Computed values

O at the Σ3 symmetric tilt boundary with (112) boundary plane and [11̄0] tilt axis in fcc Ir (replacing the most tightly squeezed iridium atom, one solute atom for every 0.72 nm²) was studied in DFT-r2SCAN (remark: this method missed its lab check; the solute relaxes over 1 Å off that site), where its segregation energy from a substitutional site in bulk Ir (negative if bound) equals 0.10 eV.
Within DFT-r2SCAN, thorium at the coincidence-lattice interface of iridium (111) with the titanium-terminated (111) face of TiN (solute on the most compressed Ir site, one per 1.02 nm², 16:13 cell match, 13.9° rotation, TiN strain 0.8% and 0.8%) (remark: not checked against measurements; an idealized interface, with no sites tried inside the TiN) is found to have a segregation energy from a substitutional site in bulk Ir (negative if bound) of -0.01 eV.
Cu at the coincidence interface of Ir(111) with Ta-terminated WC-type TaN(0001) (one solute atom per 1.02 nm², matched at 16:13 surface cells, rotated by 13.9°, TaN strained by 2.7% and 2.7%) was studied in RPBE (remark: not checked against measurements; an idealized interface, with no sites tried inside the TaN), where its segregation energy from a substitutional site in bulk Ir (negative if bound) (most stable site) equals -0.26 eV.
Co at the Ir(111)/α-quartz SiO₂(0001) coincidence interface with O-terminated SiO₂ (lowest-energy interstitial position, area per solute 0.83 nm², commensurate at 13:4 surface cells, twist angle of 13.9°, in-plane strains of -0.4% and -0.4% in SiO₂) was studied in DFT-r2SCAN (remark: not checked against measurements; an idealized interface, with no sites tried inside the SiO2; the partner has distorted), where its segregation energy from a substitutional site in bulk Ir (negative if bound) equals -0.85 eV.
Cl solute at the CSL-matched Ir(111)‖Ti(0001) interface (1.02 nm² of interface per solute atom, supercell with 16:13 surface cells, rotation angle 13.9°, in-plane strains in Ti of 2.7% and 2.7%) was studied in RPBE (remark: not checked against measurements; an idealized interface, with no sites tried inside the Ti; the interface's composition is only metastable; a lower structure may exist; a lower, rearranged form isn't counted), where its segregation energy from a substitutional site in bulk Ir (negative if bound) (most stable site) equals -1.90 eV.
interfacial S in the Ir(111)/Al₂O₃(0001) coincidence interface (alpha polymorph of Al₂O₃, Al-terminated) (lowest-energy interstitial position, area per solute 0.77 nm², commensurate at 3:1 surface cells, twist angle of 30°, in-plane strains of -1.1% and -1.1% in Al₂O₃) was studied in DFT-r2SCAN (remark: not checked against measurements; an idealized interface, with no sites tried inside the Al2O3; the cell's two interfaces act on each other across the thin layer), where its segregation energy from a substitutional site in bulk Ir (negative if bound) equals -0.12 eV.
Within DFT-PBEsol, Cl segregant at the coincidence interface between Ir(111) and β-Si₃N₄(0001) (area per solute 1.60 nm², supercell with 25:3 surface cells, rotation angle 30°, in-plane strains in Si₃N₄ of 3.2% and 3.2%) (remark: not checked against measurements; an idealized interface, with no sites tried inside the Si3N4) is found to have a segregation energy from a substitutional site in bulk Ir (negative if bound) (most stable site) of -4.24 eV.
Within DFT-PBEsol, Th at the coincidence interface of Ir(111) with Si-terminated 3C-SiC(111) (one solute atom per 0.77 nm², matched at 4:3 surface cells, rotated by 30°, SiC strained by 1.9% and 1.9%) (remark: not checked against measurements; an idealized interface, with no sites tried inside the SiC) is found to have a segregation energy from a substitutional site in bulk Ir (negative if bound) (most stable site) of -1.80 eV.